Simulation summary

1. SiGe (space group F-43m) doped with P to 1.5×10²¹ cm⁻³ (6.25% substitution of Ge), ordered alloy, periodic neutral dopants on -43m-symmetry sites, pristine r2SCAN cell: DFT (r2SCAN) (remark: not checked against measurements) mean nearest-neighbour distance of phosphorus 2.352 angstrom, displacement of the P atom from its ideal lattice site 0.00 angstrom, average nearest-neighbor distance of the replaced atom in the undoped crystal 2.402 angstrom